First-principles data

We ran r2SCAN on HSE06 geometries on a substitutional boron impurity at the carbon site complexed with a substitutional phosphorus impurity at the silicon site in 4H-SiC (4H polytype, charge +1, spin 1/2, on the quasi-cubic site of C and the quasi-cubic site of Si, about C1 symmetry, nucleus: Si with 3 C at 1.88 to 1.90 Å and 1 B at 1.95 Å, 1.95 Å from the atom with the most spin) (remark: the isotropic part lacks core polarization) and found that its isotropic hyperfine interaction with the ²⁹Si nucleus is 18.5 MHz and its ²⁹Si dipolar hyperfine coupling T (A∥ = a_iso + 2T) is 0.50 MHz. When selenium on a lattice site complexed with zinc on a lattice site in diamond cubic Si (Fd-3m) (charge +1, spin 1/2, about Cs symmetry, nucleus: Si with 3 Si at 2.32 to 2.35 Å and 1 Zn at 2.40 Å, with the most spin, mean of 2 alike) is calculated with PBEsol on HSE06 geometries (remark: probably depends on the cell's size; the isotropic part lacks core polarization), the isotropic hyperfine interaction with the ²⁹Si nucleus is -31.5 MHz and the ²⁹Si dipolar hyperfine coupling T (A∥ = a_iso + 2T) is -12.2 MHz.